First-principles data

[PBEsol+U+D3(BJ)-ATM] rhombohedral Lu6UO12 (remark: doubtful): hole eff. mass (directional harmonic avg.) = 2.392 m₀
[mTASK] monoclinic C14H4Te12 (P21): hole eff. mass (directional harmonic avg.) = 0.877 m₀
[WC] tetragonal PdNiSi (P4/nmm): N(E) within ~0.2 eV of EF = 0.138 states/eV per atom
[DFT-r2SCAN] cubic TiMn2Ga (Fm-3m) (remark: doubtful): N(E) within ~0.2 eV of EF = 0.704 states/eV per atom, average Fermi velocity = 4.172 10⁵ m/s, spin polarization ratio near the Fermi energy = -28.23 %, VRH shear modulus G = 58.14 GPa, VRH Young's modulus = 142.9 GPa, stiffness matrix element C11 = 126.7 GPa
[Stillinger-Weber (force field)] monoclinic Zn4S2SeTe (Pm), -2.4% biaxial strain in the (001) plane: average volume per atom = 22 Å³/atom
[DFT-HSE06] tetragonal Re2Co2Pd2GaAl (P-4m2): magnetic moment per atom = 0.8 Bohr magnetons per atom
[DFT-PBEsol] tetragonal ZrGeO4 (P4/nbm): electron effective mass m* = 1.01 m₀
[r2SCAN+rVV10] trigonal Sn2As2Te5 (P3m1), P3m1 order with 21% unlike pairs: average volume per atom = 30 Å³/atom
[HSE06+D3(BJ)] orthorhombic C18Br6 (Fdd2): computed minimum vertical band gap = 2.265 eV
[DFT-PBEsol] WZ AlAs, +2% uniaxial strain along [0001]: static εr = 12 [experiment: unstrained AlAs (zincblende, F-43m): static permittivity 10.1 (298 K)]
[optB88-vdW] orthorhombic Sr3As2 (Fdd2): average volume per atom = 37 Å³/atom
[DFT-PBEsol] monoclinic NaMnO2 (P2/c), -1.5% uniaxial strain along [001]: magnetic moment per atom = 0.0 Bohr magnetons per atom